Simulation summary

With r2SCAN on HSE06 geometries, we obtain for a C interstitial (C_i) in 3C-SiC (3C polytype, charge +1, spin 1/2, about D2 symmetry, nucleus: C with 4 Si at 1.84 to 1.90 Å, 2.79 Å from the atom with the most spin, mean of 4 alike) (remark: in a test radical the isotropic part was over 25% off the all-electron value) an isotropic HFCC for ¹³C of 22.6 MHz and an anisotropic ¹³C HFC A_aniso (A∥ = A_iso + 2A_aniso) of 3.59 MHz.